DFT results

formula  system  functional  zero-point energy correction to the activation energy from the adsorbed state [eV]  ZPE(TS) − ZPE(separated reactants) [eV]  zero-point correction to E_ads before reaction [eV]  difference in zero-point energy between the product and the separated reactants (product minus reactants) [eV]
otherwise H-saturated Si(110)  reaction Si2H6(g) → SiH3* + SiH3* (dissociative adsorption) at two top atoms that surface each other across a trough (bare Si and bare Si), 1.25 nm² surface cell  r²SCAN+rVV10  -0.02  -0.02  0.01  0.08